When Na<sub>2</sub>Fe<sub>2</sub>MoO<sub>5</sub> (space group C2, monoclinic) is calculated with r2SCAN+U, the total magnetic moment per atom is 0.9 Bohr magnetons per atom.
We ran DFT-r2SCAN on NaBaI<sub>3</sub> (space group Cm, monoclinic) and found that its total magnetic moment per atom is 0.0 Bohr magnetons per atom.
When CsFeTiO<sub>4</sub> (space group P6<sub>3</sub>, hexagonal) is calculated with r2SCAN+U, the total magnetic moment per atom is 0.0 Bohr magnetons per atom.
We ran r2SCAN+rVV10 on Na<sub>12</sub>O<sub>5</sub>Cl<sub>2</sub> (space group I4/mmm, tetragonal) and found that its total magnetic moment per atom is 0.0 Bohr magnetons per atom.
When NdMg<sub>3</sub> (space group P6<sub>3</sub>/mmc, hexagonal) is calculated with DFT-PBE (remark: 4f moments left out), the total magnetic moment per atom is 0.0 Bohr magnetons per atom.
We ran r2SCAN+rVV10 on Sr<sub>3</sub>Sc<sub>2</sub>O<sub>5</sub>Br<sub>2</sub> (space group I4/mmm, tetragonal) and found that its total magnetic moment per atom is 0.0 Bohr magnetons per atom.
We ran r2SCAN+U on Li<sub>2</sub>Mn(O<sub>2</sub>)(PO<sub>4</sub>) (space group P4<sub>2</sub>/m, tetragonal) and found that its total magnetic moment per atom is 0.0 Bohr magnetons per atom.
When AcTeI (space group P2<sub>1</sub>/c, monoclinic) is calculated with r2SCAN+D4, the total magnetic moment per atom is 0.0 Bohr magnetons per atom.
We ran DFT-PBE on Ba<sub>2</sub>UO<sub>2</sub>(PO<sub>4</sub>)<sub>2</sub> (space group C2/m, monoclinic) and found that its total magnetic moment per atom is 0.0 Bohr magnetons per atom.
When LaIr<sub>3</sub> (space group R-3m, rhombohedral) is calculated with DFT-PBE, the total magnetic moment per atom is 0.0 Bohr magnetons per atom.
When SmBi<sub>2</sub>O<sub>4</sub>Br (space group P4/mmm, tetragonal) is calculated with r2SCAN+rVV10 (remark: 4f moments left out), the total magnetic moment per atom is 0.0 Bohr magnetons per atom.
We ran DFT-r2SCAN on ThIF<sub>3</sub> (space group P-6m2, hexagonal) and found that its total magnetic moment per atom is 0.0 Bohr magnetons per atom.
We ran DFT-r2SCAN on VW4SiB2 (space group I4/mcm) and found that its total magnetic moment per atom is 0.0 Bohr magnetons per atom.
We ran DFT-PBE on Ca7Ge (space group Fm-3m) and found that its total magnetic moment per atom is 0.0 Bohr magnetons per atom.
We ran DFT-r2SCAN on Ra<sub>2</sub>PbO<sub>4</sub> (space group Pbam, orthorhombic) and found that its total magnetic moment per atom is 0.0 Bohr magnetons per atom.
When K4CuO4 (space group I-42m) is calculated with DFT-r2SCAN, the total magnetic moment per atom is 0.0 Bohr magnetons per atom.
We ran DFT-PBE on LiCaAuSn (space group F-43m, cubic) and found that its total magnetic moment per atom is 0.0 Bohr magnetons per atom.
When Na<sub>2</sub>Ni<sub>2</sub>MnCl<sub>8</sub> (space group C2/m, monoclinic) is calculated with r2SCAN+U, the total magnetic moment per atom is 0.0 Bohr magnetons per atom.
When spinel Co<sub>2</sub>GeO<sub>4</sub> is calculated with r2SCAN+U+rVV10 (remark: the magnetic order is undecided), the total magnetic moment per atom is 0.0 Bohr magnetons per atom.
We ran DFT (LDA) on Cs<sub>3</sub>Al<sub>2</sub>F<sub>9</sub> (space group R3m, rhombohedral) and found that its total magnetic moment per atom is 0.0 Bohr magnetons per atom.
We ran r2SCAN+rVV10 on Pb<sub>3</sub>WO<sub>6</sub> (space group Cm, monoclinic) and found that its total magnetic moment per atom is 0.0 Bohr magnetons per atom.
When CaTi<sub>2</sub>O<sub>5</sub> (space group Pmmn, orthorhombic) is calculated with DFT-r2SCAN, the total magnetic moment per atom is 0.0 Bohr magnetons per atom.
Experiment gives Fe2O3 (γ) a saturation moment per atom of 0.46 μB. When Fe2O3 (space group C2/m) is calculated with PBE+U, the total magnetic moment per atom is 0.0 Bohr magnetons per atom.
When Hf<sub>5</sub>TaGa<sub>4</sub> (space group P4/m, tetragonal) is calculated with DFT-r2SCAN, the total magnetic moment per atom is 0.0 Bohr magnetons per atom.